Simulation summary

At the r2SCAN meta-GGA level, Be₂Cu₄SnGeS₈ [C2] shows an onset of strong absorption (10 per μm) of 1.824 eV, a reflectance at 589 nm of 30.53 %, a refractive index at 589 nm of 3.041, an extinction coefficient at 589 nm of 1.085, a refractive index at 193 nm of 2.430 and an extinction coefficient at 193 nm of 1.316.

At the mBEEF level, potassium lithium titanium sulfide (K₂Li₂TiS₄) [P1] shows an onset of strong absorption (10 per μm) of 2.838 eV, a reflectance at 589 nm of 15.98 %, a refractive index at 589 nm of 2.320, an extinction coefficient at 589 nm of 0.151, a refractive index at 193 nm of 1.917 and an extinction coefficient at 193 nm of 0.928.